Simulation summary

We ran r²SCAN+rVV10 on C7H16NPSi (space group P21/m) and found that its occupation n_2p per C atom is 3.2, its C 2p-band center vs. VBM (occupied states) is -4.83 eV, its occupation n_3p per P atom is 3.2 and its P 3p-band center vs. VBM (occupied states) is -1.73 eV.

When Cs2LiFeH6 (space group P-3m1, no. 164) is calculated with r²SCAN shifted to the HSE06 gap, the n(E ⊥ c) at 589 nm is 1.74 and the real part of the refractive index for E ∥ c at 589 nm is 1.75.

We ran GW (G0W0 from r²SCAN) on Mg2HgZn2Se5 (space group I-4m2) and found that its calculated min. direct gap is 2.23 eV, its quasiparticle residue at the top of the valence band is 0.77, its CBM quasiparticle weight Z is 0.80, its calculated SOC-corrected band gap is 2.14 eV and its calculated Eg^dir (with SOC) is 2.14 eV.

We ran r²SCAN+rVV10 on BS (space group P-3m1) and found that its electron band mass is 0.46 m_e.

When La2Pd4CuAs3 (space group P-4m2, no. 115) is calculated with DFT (r2SCAN), the absolute value of the nuclear quadrupole coupling constant of copper is 18.0 MHz and the highest-frequency Cu NQR line is 8.99 MHz.

We ran DFT (r2SCAN) on ScTa2Ga4 (space group I4/mmm) and found that its calculated electronic band gap is 0.00 eV.

When TiCu4ZnAl2 (space group P4/mmm, no. 123) is calculated with DFT (r2SCAN), the density of states at the Fermi level is 0.39 per eV per atom.

We ran r²SCAN + spin-orbit coupling on LiY4AgO8 (space group Cmmm, no. 65) and found that its valence-band spin splitting is 0.00 meV, its valence-band linear Rashba/Dresselhaus spin-splitting coefficient is 0.00 eV Å, its spin splitting ΔCB is 0.00 meV and its coefficient α of the linear-in-k spin splitting in the conduction band is 0.00 eV Å.

We ran hybrid DFT (HSE06) on BaBi2F8 (space group C2/m) and found that its calculated electronic band gap is 5.73 eV.

We ran r²SCAN+rVV10 on Y4CI5 (space group C2/m) and found that its volume per atom is 30.4 Å3/atom.

We ran r²SCAN + spin-orbit coupling on Cs2NaScH6 (space group Fm-3m, no. 225) and found that its valence-band spin splitting is 0.00 meV, its valence-band linear Rashba/Dresselhaus spin-splitting coefficient is 0.00 eV Å, its spin splitting ΔCB is 0.00 meV and its coefficient α of the linear-in-k spin splitting in the conduction band is 0.00 eV Å.

When Ag2SnBi (space group P4/mmm, no. 123) is calculated with DFT (r2SCAN), the N(EF) with SOC is 0.39 per eV per atom.

We ran DFT (r2SCAN) on RhPt6Ge (space group Fmmm) and found that its occupation n_4d per Rh atom is 8.3, its barycentre of the filled part of the Rh 4d band referenced to the Fermi energy is -2.58 eV, its occupation n_5d per Pt atom is 8.9, its barycentre of the filled part of the Pt 5d band referenced to the Fermi energy is -3.46 eV, its occupation n_4s per Ge atom is 1.5 and its barycentre of the filled part of the Ge 4s band referenced to the Fermi energy is -9.34 eV.

We ran r²SCAN+rVV10 on C12H10N2O5Pb (space group Cc, no. 9) and found that its volume per atom is 10.6 Å3/atom.

We ran r²SCAN+rVV10 on RaPb2(CO3)2F2 (space group R-3m, no. 166) and found that its occupation n_6s per Pb atom is 1.9, its Pb 6s-band center vs. VBM (occupied states) is -4.86 eV, its occupation n_6p per Pb atom is 0.9, its Pb 6p-band center vs. VBM (occupied states) is -3.33 eV, its occupation n_2p per C atom is 1.4 and its C 2p-band center vs. VBM (occupied states) is -5.79 eV.

When Y3ScO6 (space group Ia-3, no. 206) is calculated with r²SCAN shifted to the HSE06 gap, the n(0) is 1.92, the electronic contribution to the dielectric constant is 3.67, the refractive index at 589 nm is 1.95, the Vd is 41, the photon energy at which the direct absorption coefficient reaches 1 μm⁻¹ is 5.42 eV and the calculated excess of the optical onset over the energy gap is 0.05 eV.

We ran DFT (r2SCAN) on VPd2Pt (space group P21/m, no. 11) and found that its N_3d(EF) of V in states/(eV·V atom) is 1.27, its N_4d(EF) of Pd in states/(eV·Pd atom) is 0.38 and its N_5d(EF) of Pt in states/(eV·Pt atom) is 0.38.

When Na2CdSnSe2S2 (space group C2, no. 5) is calculated with r²SCAN+rVV10, the Se 4p-band center vs. VBM (occupied states) is -1.52 eV, the occupation n_3p per S atom is 4.9 and the S 3p-band center vs. VBM (occupied states) is -1.89 eV.

We ran DFT (r2SCAN) on Y8As4PS3 (space group R-3m, no. 166) and found that its Bader volume averaged over Y sites is 15.4 Å3, its Bader volume averaged over As sites is 32.4 Å3, its Bader volume averaged over P sites is 31.2 Å3 and its Bader volume averaged over S sites is 28.7 Å3.

When BaMgIn3 (space group I-4m2, no. 119) is calculated with DFT (r2SCAN), the volume per atom is 29.5 Å3/atom.

When HfOsBe4 (space group F-43m, no. 216) is calculated with DFT (r2SCAN), the r2SCAN band gap before spin-orbit correction is 0.28 eV.

We ran DFT (r2SCAN) on Zr8NbBi2 (space group C2/m, no. 12) and found that its ħω_p (intraband, unscreened) is 2.03 eV, its minimum unscreened ħω_p over polarizations is 1.72 eV, its lowest-energy plasmon is 16.99 eV, its −ε1/ε2 at 633 nm is 0.04, its solar absorptance αs (opaque) is 41 % and its luminous transmittance of a 10 nm thick film is 21 %.

When Ni(NH3)4(SCN)2 (space group C2/m, no. 12) is calculated with r²SCAN+rVV10 shifted to the HSE06 gap, the nb(589 nm) is 1.59, the RI at 589 nm (35° from the c axis) is 1.60 and the index of refraction at 47° to the a-axis for a wavelength of 589 nm is 2.00.

We ran DFT (r2SCAN) on KBeAcF6 (space group P21/m, no. 11) and found that its energy spacing of the two uppermost valence bands is 0.00 eV.

When Y3RhB7 (space group Cmcm, no. 63) is calculated with DFT (r2SCAN), the plasma frequency ωp is 2.19 eV, the square root of the mean-square Fermi velocity is 3.12 ×10⁵ m/s, the ρλ is 33.9 ×10⁻¹⁶ Ω m², the ħω_p,min is 1.83 eV, the maximum plasma frequency is 2.75 eV and the ρλ product along the best axis is 22.3 ×10⁻¹⁶ Ω m².

We ran r²SCAN+rVV10 on CuS6Br2 (space group P-1, no. 2) and found that its calculated electronic band gap is 0.56 eV.

When Ca5Al2Ge2N8 (space group Pbcn) is calculated with DFT (r2SCAN), the enthalpy of formation is -1.10 eV per atom.

When Ba6Au2TlI3 (space group C2/m) is calculated with r²SCAN+rVV10, the N_5d(EF) of Ba in states/(eV·Ba atom) is 0.55, the N_5d(EF) of Au in states/(eV·Au atom) is 0.018, the N_6s(EF) of Tl in states/(eV·Tl atom) is 0.008, the N_6p(EF) of Tl in states/(eV·Tl atom) is 0.82 and the N_5p(EF) of I in states/(eV·I atom) is 0.026.

We ran DFT (r2SCAN) on AcCrPoO6 (space group P-31c, no. 163) and found that its energy separation to the next valence band of the same spin is 0.00 eV.

When Ba3Cu4Al2 (space group C2/m) is calculated with DFT (r2SCAN), the plasma frequency ωp is 2.98 eV, the square root of the mean-square Fermi velocity is 3.67 ×10⁵ m/s, the ρλ is 23.4 ×10⁻¹⁶ Ω m², the ħω_p,min is 1.57 eV, the maximum plasma frequency is 4.38 eV and the ρλ product along the best axis is 13.1 ×10⁻¹⁶ Ω m².

When Cs2Mn3Te4 (space group Ibam, no. 72) is calculated with r²SCAN+rVV10, the pressure coefficient of the band gap dE_g/dP is -89.1 meV/GPa, the calculated band-gap deformation potential dE_g/d ln V is 1.96 eV, the calculated slope of the minimum direct gap vs. ln(V/V0) is 2.06 eV, the logarithmic volume derivative of the magnetic moment is 0.14 and the bulk modulus B is 22.0 GPa.

When AgCo5S8 (space group F-43m, no. 216) is calculated with DFT (r2SCAN), the saturation magnetic polarisation Js is 0.11 T and the spin polarization of the density of states at the Fermi level is 89 %.